Calculated properties

Au7Rh (space group Fm-3m) was studied in OFR2, where its density of states within about 0.2 eV of the Fermi level equals 0.546 states/eV per atom.